Simulation summary

Calculations on Cd2PI [R3m] (biaxially strained by +1.5% in the (0001) plane) with PET-OMat-S+D3(BJ) (machine-learned potential) yield a softest optical mode frequency at q = 0 (negative if unstable) of 30.70 1/cm.

With r2SCAN meta-GGA, we obtain for InTe [Fm-3m] (biaxially strained by -0.5% in the (001) plane) a softest optical mode frequency at q = 0 (negative if unstable) of 72.58 1/cm.

With DFT (PBEsol), we obtain for rutile-type SiO2 (uniaxial [110] strain of -3.6%, laterally clamped) a softest optical mode frequency at q = 0 (negative if unstable) of 202.5 1/cm and an orientationally averaged electronic relative permittivity εr,∞ of 3.432. As measured, unstrained SiO2 (amorphous) has an electronic permittivity of 2.098 (extrapolated from visible refractive index, refractive index dispersion).

Calculations on MgZnO2 [P-4m2] (biaxially strained by -1.5% in the (001) plane) with DFT (PBE) yield a softest optical mode frequency at q = 0 (negative if unstable) of 173.1 1/cm and an orientationally averaged electronic relative permittivity εr,∞ of 3.754.

Calculations on SnHgSTe [Pmm2] with PET-OMAD-S (machine-learned potential) yield a softest optical mode frequency at q = 0 (negative if unstable) of 36.60 1/cm.

Calculations on TiSiO4 [P2] with SevenNet-0+D3(BJ) (machine-learned potential) yield a softest optical mode frequency at q = 0 (negative if unstable) of 33.90 1/cm.

Calculations on Sn3In2O6 [I4/mmm] with r2SCAN meta-GGA yield a softest optical mode frequency at q = 0 (negative if unstable) of -160.1 1/cm.

Calculations on In2PAs [P-4m2] with PBEsol+D3(BJ)-ATM yield a softest optical mode frequency at q = 0 (negative if unstable) of 52.34 1/cm.

Calculations on hexagonal CdS (biaxially strained by -2.4% in the (0001) plane) with Stillinger-Weber (force field) yield a softest optical mode frequency at q = 0 (negative if unstable) of 97.26 1/cm.

Calculations on an isolated sheet of GeS with PET-OMat-S (machine-learned potential) yield a softest optical mode frequency at q = 0 (negative if unstable) of 87.86 1/cm.

With DFT (PBEsol), we obtain for InAlSb2 [P3m1] a softest optical mode frequency at q = 0 (negative if unstable) of 34.24 1/cm.

Calculations on W3HfS8 [P-6m2] with GFN1-xTB (tight binding) yield a softest optical mode frequency at q = 0 (negative if unstable) of 15.18 1/cm.